HSE06 hybrid DFT predicts that the Mg_{Si}–S_{C} pair in 4H-SiC (space group P63mc) (4H polytype, charge +1, spin 1/2, on the quasi-cubic site of C and the quasi-cubic site of Si, about C1 symmetry, nucleus: Si with 4 C at 1.85 to 1.90 Å, 1.85 Å from the atom with the most spin) (remark: the isotropic part lacks core polarization) has an eigenvalue of A(²⁹Si) closest to zero of 25.3 MHz, a ²⁹Si principal hyperfine coupling constant (intermediate in magnitude) of 26.2 MHz and a ²⁹Si HF tensor principal value A_ii (largest in magnitude) of 26.5 MHz.
HSE06 hybrid DFT gives the Au_{Si}–Sn_{Si} pair in Si-I (charge +1, spin 1, about C3v symmetry, nucleus: Si with 4 Si at 2.34 to 2.36 Å, 3.91 Å from the atom with the most spin, mean of 6 alike) (remark: the ground state is unsure; the isotropic part lacks core polarization) an eigenvalue of A(²⁹Si) closest to zero of -0.60 MHz, a ²⁹Si principal hyperfine coupling constant (intermediate in magnitude) of -0.86 MHz and a ²⁹Si HF tensor principal value A_ii (largest in magnitude) of -6.87 MHz.